Formula  Space group  System  Functional  Remark  Result  experimental value
tetragonal ZnSnP2 (zinc tin phosphide)  P-4m2, #115  Zn_Sn^{0}, 32-atom cell  DFT-PBEsol  -  calculated largest spacing between adjacent energy levels near the Fermi level 0.364 eV; calculated electronic gap between occupied and empty levels 0.000 eV  undoped ZnSnP2 (I-42d): band gap = 1.66 eV (298 K, direct)
face-centered cubic platinum  -  -  DFT-PBEsol  doubtful  D(E) averaged from about 0.4 eV below to about 0.4 eV above E_F 1.552 states/eV per atom  -
PtTeSe  -  sheet  DFT-PBEsol  doubtful  EA 3.85 eV  -
orthorhombic intermetallic MnFe2Co  Imm2, #44  -  MEAM (force field)  -  Hill shear modulus 69.89 GPa; isotropic Young's modulus in the Voigt–Reuss–Hill (VRH) scheme 185.6 GPa  -
PtNiGe  Pmmn  (100) surface, 5.6 Å film  DFT-PBEsol  -  work function 4.96 eV  -
intermetallic TaW  -  thin film exposing the (100) face, about 8 Å thick, with V for the outermost Ta  DFT-PBE  -  work function 3.66 eV  -
orthorhombic ordered SnS0.25Se0.5Te0.25  Pmmm, #47  -  DFT-PBEsol  -  formation enthalpy -0.39 eV per atom  -
cubic SrF2  Fm-3m  S substituting for F, 1 in 16  DFT-PBEsol  -  unit-cell parameter a 5.871 Å; average distance from the impurity site to the 4 nearest atoms 2.703 Å; atomic volume change ΔΩ/Ω_0 5.993 %  -